[r2SCAN+rVV10] ClF₃ on a free-standing WS₂ monolayer, coverage 0.72 per nm², intact: shortest non-bonded adsorbate Cl to surface S distance = 2.83 Å, largest change in chlorine-fluorine bond length on adsorption = 0.029 Å